TaNbCAs in P63mc; rev-vdW-DF2; D(E) averaged from about 0.4 eV below to about 0.4 eV above EF: 0.337 states/eV per atom
In2Al2NAs3 in Amm2, substitutional Cd on the In site (next to 2 As and 2 N), with 12.5% cadmium; SOGGA; D(E) averaged from about 0.4 eV below to about 0.4 eV above EF: 0.258 states/eV per atom